Cd1 Cu1 [No. 62], cell parameters taken from PdCd / rev-vdW-DF2 / mean density of states in a window of roughly ±0.2 eV centred on EF: 0.317 states/eV per atom
As1 Ba1 Sb1 [No. 38], at a pressure of 1.5 GPa / rMS-RPBEl / average volume per atom: 31.8 Å^3/atom
Ge2 W1 [No. 139], +0.5% strain applied along the [110] axis / DFT (PBEsol) / mean density of states in a window of roughly ±0.2 eV centred on EF: 0.283 states/eV per atom / Fermi-surface average of vF: 4.544 10⁵ m/s / strain energy: 0.444 meV atom⁻¹ / tension-positive uniaxial stress: 1.954 GPa
Ti2CuAl8 [P4/mmm] / SevenNet-0 (machine-learned potential) / bulk modulus K: 92 GPa